Simulation summary

Crystal  Space group  Functional  Result
Al₃PAs₂  P3m1, No. 156  B3LYP  calculated lowest direct band-gap energy E_dir 3.301 eV
Ca₄Ni₂O₇  Cmce, No. 64  PBE+U  formation enthalpy -2.40 eV per atom